According to N12, a neutral gold-on-palladium antisite defect (Au(Pd)) in tetragonal Au1 Pd1 Zr4 in P4/mmm (24-atom host supercell) has a density of states within about 0.4 eV of the Fermi level of 0.694 states/eV per atom.
According to PBEsol+D3, Tl substituting for Cd in Cu2CdSiS2Se2 in C2 (1 in 4) (remark: doubtful: it includes the strain energy of another functional's geometry) has a substitution energy of 0.92 eV.
According to MS1, the (101̄0) surface of trigonal Br6 Cr1 Li1 Rb2 in P3̄m1 (6.3 Å thick film) (remark: doubtful: it includes the strain energy of another functional's geometry) has a surface energy of 0.10 J/m².
At the HSE level, sodium replacing strontium (Na(Sr)) in rhombohedral Rh3 Sn1 Sr2 in R3̄m (1 out of 8) shows a substitution energy of 1.10 eV.
According to DD-RSH-CAM, cobalt replacing aluminum (Co(Al)) in double perovskite strontium aluminum niobate (1 out of 4) has a computed widest gap near the Fermi level of 5.925 eV and a computed gap between filled and empty levels of 5.925 eV.
According to SevenNet-0+D3(BJ) (machine-learned potential), InAl2B2As5 in Cm has a volume of 19.3 Å³ per atom.
At the HSE level, the (1 1 0) surface of tetragonal Mo4 Nb5 Ru1 in P4/mmm (9.0 Å thick film) shows a work function of 4.54 eV.
According to MACE-MPA-0 (machine-learned potential), trigonal Mn1 Ni3 Zn2 in P3̄m1 has a lowest optical phonon at the zone centre (negative if imaginary) of 73.05 cm⁻¹.
At the HSE level, antimony replacing titanium (Sb(Ti)) in LiNbO3-type magnesium titanate (1 out of 8) (remark: doubtful: a hybrid seldom loses a moment, so this one has probably kept a false state from its start) shows a computed widest gap near the Fermi level of 4.276 eV, a computed gap between filled and empty levels of 0.000 eV, a net spin moment of the cell of 0.000 μB and a largest spin moment on one atom of 0.000 μB. When undoped MgTiO3 (R-3) is measured, the band gap is 3.7 eV (298 K).
According to r2SCAN+D3(BJ)-ATM, the (1 0 0) surface of orthorhombic Ba1 F4 H2 O2 Te1 in Pmn2₁ (16.4 Å thick film) has an ionization potential of 7.18 eV.
At the PET-OMat-S (machine-learned potential) level, the (0 1 0) surface of monoclinic Co1 Si2 Zr2 in C2/m (3.8 Å thick film) shows a surface energy of 2.20 J/m².
According to GGA-PBEsol, the (100) surface of FePd3 in I4/mmm (7.7 Å film) has a work function of 4.88 eV.